Compound  Symmetry  System  Theory  Result
tetragonal intermetallic Rh₂PdAl  P4/mmm  fixed Rh₂CuAl cell  HSE  calculated band-gap energy 0.0 eV
rhombohedral RbSe₃Br  R3m  -  LAK  volume per atom 37 A^3/atom